molybdenum (Mo) (space group Im-3m), W diffusion via vacancies, on Mo's site, paired with a vacancy of Mo by PBEsol on r2SCAN geometries (remark: the same calculation in r2SCAN missed its lab check on differences between solutes) → diffusion activation energy at the equilibrium vacancy concentration 4.45 eV, extrinsic diffusion activation energy (fixed vacancy concentration) 1.47 eV